HSE predicts that a Si dangling bond (backed by three Si, a centre of the Pb family) with B in place of the Si near the interface of SiO2 on Si0.75Ge0.25(110) coherently strained to Si (0.8 Å into the Si0.75Ge0.25 from interface 2) (remark: one site in one model; this method missed its lab check) has a transition level above valence band of Si0.75Ge0.25 (0/-1) of 0.90 eV. r²SCAN predicts that an O atom (bonded to 1 In, 1 Ga and 1 Zn; to 1 In, 1 Ga and 2 Zn without the defect; 3.43 Å from the defect) at interstitial H (charge +1; as a hydroxyl; nearest metals Zn at 2.4 Å, Zn at 2.5 Å, Zn at 2.6 Å, Ga at 2.9 Å and Zn at 3.2 Å) in a-InGaZnO (In:Ga:Zn = 2:1:3) (remark: not checked against measurements; a learned potential made the glass; includes a lasting rearrangement of the glass; without the cell's charged background, about 0.2 eV higher per unit of positive charge; with the core hole its sign may differ) has an initial-state O 1s binding-energy shift (relative to its element's mean in the defect-free film) of -0.34 eV and an initial-state O 1s binding-energy shift (relative to the same atom without the defect) of -0.48 eV. r2SCAN+rVV10//rev-vdW-DF2 predicts that solid Co(C9H18N)4 (C9H18N has SMILES CC(C)(C)C(=[N-])C(C)(C)C) (molecular crystal, space group P-1, 2 formula units per primitive cell) (remark: the same calculation in rev-vdW-DF2 missed its lab check on differences between like compounds; the functionals differ unusually, so an electronic state is unsure) has a static sublimation energy (no vibrations) of 166.9 kJ/mol and a sublimation enthalpy at 298 K (estimated as the static energy minus 2RT) of 162.0 kJ/mol. rev-vdW-DF2 predicts that CHCCH adsorbed on Rh(100) has a net Bader charge on the adsorbate of -0.39 e, a work function change on adsorption (one adsorbate per 1.16 nm²) of -0.39 eV and a highest harmonic wavenumber of the adsorbate of 3117 cm-1. rev-vdW-DF2 gives an ordered monolayer of the alcohol C8H18O (R-OH → RO* + H*, R = octyl, H* on a surface anion) on bare m-ZrO2(-111) surface (2.25 molecules per nm², 1 per cell) (remark: this kind of calculation missed its lab check) a monolayer thickness (from the uncoated surface's top atom to the molecules', not counting H) of 4.3 Å. LAK on r2SCAN geometries gives a Zn atom (bonded to 4 O; 2.35 Å from the defect) at interstitial H (charge -1; as a hydroxyl; nearest metals Zn at 2.4 Å, Ga at 2.4 Å, Zn at 2.4 Å, Zn at 2.6 Å and Ga at 3.2 Å) in amorphous Ga-Zn-O with Ga:Zn = 1:1 (remark: such values missed their lab check; a learned potential made the glass; metals trap two of the electrons; includes a lasting rearrangement of the glass; the sign means little, as η is near 1) a quadrupole coupling C_Q of ⁶⁷Zn of -9.5 MHz. G0W0@ωB97X-D3(BJ)//ωB97X-D3(BJ) predicts that gaseous BCl2(OEt) (name: dichloro(ethoxy)borane) has a binding energy of occupied level 1 (counted from the highest, with levels of like energy grouped) of 11.6 eV, a binding energy of occupied level 2 (counted from the highest, with levels of like energy grouped) of 11.7 eV, a binding energy of occupied level 3 (counted from the highest, with levels of like energy grouped) of 12.1 eV, a binding energy of occupied level 4 (counted from the highest, with levels of like energy grouped) of 12.4 eV, a binding energy of occupied level 5 (counted from the highest, with levels of like energy grouped) of 12.5 eV and a binding energy of occupied level 6 (counted from the highest, with levels of like energy grouped) of 13.5 eV. all-electron r2SCAN ΔSCF on r2SCAN+rVV10 geometries gives a Zn atom (bonded to 2 Cl) of gaseous zinc dichloride (ZnCl2) (isolated molecule) (remark: its lab check passed, but lacked some of these elements) a core-level Zn 2p3/2 binding-energy shift (relative to Zn bonded to 2 C in gaseous ZnMe2) of 2.12 eV. transition-state theory with Eckart tunneling on PBE0-D3(BJ)//ωB97X-D3(BJ) predicts that the gas-phase reaction Ru(cyclo[CHCHCHCHN])(EtCp) + Si(CH3)(OSiH3)3 → Ru(cyclo[CHCHCHCHN])(CH3) + Si(OSiH3)3(cyclo[C(CH2CH3)CHCHCHCH]) (second reactant: a molecular model of a methyl; surface modeled: a low-k organosilicate) (remark: not checked against measurements) has a log10 of the rate constant in cm³ molecule⁻¹ s⁻¹ (100 °C, high-pressure limit) of -60.0, a log10 of the rate constant in cm³ molecule⁻¹ s⁻¹ (200 °C, high-pressure limit) of -50.9, a log10 of the rate constant in cm³ molecule⁻¹ s⁻¹ (300 °C, high-pressure limit) of -45.0 and a log10 of the rate constant in cm³ molecule⁻¹ s⁻¹ (400 °C, high-pressure limit) of -40.8. r2SCAN with a full core hole predicts that an O atom (neighbours Zn at 1.98 Å (which has 4 O), In at 2.15 Å (4 O), In at 2.20 Å (5 O), In at 2.42 Å (6 O)) in low-density amorphous InGaZnO4 (5.24 g/cm³) (defect-free, quenched sample 5, rearranged to a lower form, 1 eV broadening, energy scale calibrated to ZnO's measured peak) (remark: not checked against measurements; a learned potential made the glass) has a peak cross-section of the O K-edge absorption (1st of 3 peaks) of 0.95 Mb, a peak cross-section of the O K-edge absorption (2nd of 3 peaks) of 1.03 Mb and a peak cross-section of the O K-edge absorption (3rd of 3 peaks) of 0.42 Mb. DD-RSH-CAM predicts that Li substituting for Ge in α-quartz germanium dioxide (remark: the host's gap may be too wide) has a transition level above valence band (-2/-3) of 6.79 eV and a transition level below conduction band (-2/-3) of 1.59 eV. HSE06 on r2SCAN geometries gives GaN:Mn (P63mc, [Mn] = 1.2×10²¹ cm⁻³, 2.78% of Ga sites) (periodic array of neutral dopants, at the undoped r2SCAN lattice, site symmetry 3m, no spin-orbit coupling) (remark: not checked against measurements; one dopant per cell can't show mixed charge states) a number of free carriers per dopant in the host's bands of 0.00. HSE06//r2SCAN+rVV10 predicts that the removal of one surface atom as GeCl2(g) on Ge(100)(2×1)-H (one H atop each dimer atom) with 4.7 Cl per nm² substituted for H (1.28 nm² cell) (remark: not checked against measurements; an upper bound) has a removal energy (at the easiest site found, with any ligands taken from the surface) of 3.35 eV. r²SCAN predicts that a pair made of Si substituting for Ga and Si substituting for Ga in gallium phosphide (charge +1, C2v symmetry, local vibrational mode: the 6th highest of 6, mostly of atoms other than the defect's Si and Si, in a phonon gap) has a share of the mode's kinetic energy (on a P 2.28 Å from the defect's Si, the 4th highest in share of 4 such) of 0.04, a share of the mode's kinetic energy (on the other of the defect's two Si) of 0.03 and a share of the mode's kinetic energy (on one of the defect's two Si) of 0.03. DD-PBE0 on HSE06 geometries predicts that a pair made of Al substituting for Si and Al substituting for Si in disilicon dinitride oxide (space group Cmc21, #36) (charge -1, spin 1/2, about C1 symmetry, nucleus: Si with 1 O at 1.62 Å and 3 N at 1.71 to 1.73 Å, 1.73 Å from the atom with the most spin) (remark: the isotropic part lacks core polarization) has an isotropic ²⁹Si hyperfine coupling a of 32.4 MHz and an axial ²⁹Si hyperfine coupling b (A∥ = a + 2b) of -0.45 MHz. HSE06-D3//r2SCAN+rVV10 gives hexafluoroacetylacetone (enol) adsorbed on a free monolayer of h-BN (coverage 0.74 per nm², intact) (remark: not checked against measurements) an adsorption energy (negative if bound) of -0.47 eV. rev-vdW-DF2 predicts that the reaction Al(CH3CH(CH2)CH3)2Cl* → Al(CH3CH(CH2)CH3)Cl* + CH3CH(CH2)CH3* on Al/Cu-terminated η2-CuAl(001) (axes b < c < a) (remark: this method missed its lab check; no saddle was found on the path) has an energy of the proposed path's top above the adsorbed reactant of 0.15 eV and an energy of the proposed path's top relative to the gas-phase reactant of -1.81 eV. HSE predicts that Cl substituting for P in InAlP2 (space group P-4m2, #115) (remark: a further charge may be stable) has a highest stable charge of 2 e and a lowest stable charge of 0.00 e. rev-vdW-DF2 gives the band of the O-H stretch of hydrogen-bonded OH bonded to Si (one mode per cell) at the reacting site after the step O-HfCl3* + O → O-HfOCl2* + Cl (earlier: HfCl4 binds at O-H and loses Cl as HCl) on α-cristobalite SiO2(101) surface with 4.9 single silanol groups per nm² (1.6 nm² cell) (remark: not checked against measurements; the product may have lower forms) an infrared intensity (per cell, field normal to the surface) of 220 km/mol. r2SCAN molecular dynamics predicts that one impact of a neutral 50 eV Ar atom on bare amorphous Al2O3 (incident along the normal, on a line that passes 0.79 Å from O 0.6 Å below the top and 0.88 Å from Al 1.2 Å below the top, slab at 0 K, depths below the host's highest atom, negative above it) (remark: one trajectory, not a mean; a learned potential made the glass) has a distance from the projectile to its nearest atom (at 31.6 fs) of 2.23 Å, a distance from the projectile to its nearest atom (at 52.6 fs) of 2.27 Å, a distance from the projectile to its nearest atom (at 79.8 fs) of 2.51 Å, a distance from the projectile to its nearest atom (at 101.3 fs) of 2.83 Å, a distance from the projectile to its nearest atom (at 139.3 fs) of 3.51 Å and a distance from the projectile to its nearest atom (at 157.9 fs) of 3.54 Å. rev-vdW-DF2//r2SCAN+rVV10 predicts that the reaction H2O → OH* + H* (dissociative adsorption) on bare Si(100), with buckled dimers (p(2×2)) (1.18 nm² cell) (remark: not checked against measurements; the path was followed in a higher electronic state) has a reaction energy (from the separated reactants to the product) of -2.14 eV. ωB97X-D3(BJ) gives the post-reactive complex for TaH2(CH3)Cl2 + BH3 → TaH3Cl2 + BH2CH3 (ligand exchange, gas phase) (singlet) a Ta-C distance (bond that the reaction breaks) of 3.77 Å, a Ta-C Mayer bond order (bond that the reaction breaks) of 0.00, a B-H distance (bond that the reaction breaks) of 1.28 Å, a B-H Mayer bond order (bond that the reaction breaks) of 0.58, a Ta-H distance (bond that the reaction forms) of 1.95 Å and a Ta-H Mayer bond order (bond that the reaction forms) of 0.37. r2SCAN-D4//rev-vdW-DF2 gives the sublimation 1/2 Mg2(hmds)2(C4H9)2(s) → MgC10H27NSi2(g) (C4H9 has SMILES [CH2-]CCC) (molecular crystal, space group C2/c, 2 formula units per primitive cell) (remark: the same calculation in rev-vdW-DF2 missed its lab check on differences between like compounds) a static sublimation energy (no vibrations) of 170.2 kJ/mol and a sublimation enthalpy at 298 K (estimated as the static energy minus 2RT) of 165.2 kJ/mol. HSE predicts that a pair made of F substituting for O and Si substituting for Hf in HZO (space group Pc, #7) (polar orthorhombic phase, Hf and Zr in alternate (001) planes, charge 0, spin 1/2, on the O site with 2 Hf and 1 Zr at a mean 2.11 Å, about C1 symmetry, nucleus: O with 1 Si at 1.72 Å, 2 Zr at 2.28 to 2.30 Å and 1 Hf at 2.34 Å, 1.72 Å from the atom with the most spin) (remark: this charge is never the stable one) has an isotropic ¹⁷O hyperfine coupling a of -59.2 MHz, an axial ¹⁷O hyperfine coupling b (A∥ = a + 2b) of -7.94 MHz, a quadrupole coupling eQVzz/h of ¹⁷O of -2.95 MHz, a field-gradient asymmetry η of 0.64, a net spin on the atom (in its Voronoi cell) of 0.053 electrons and a net s spin on the atom (in its PAW sphere) of 0.007 electrons.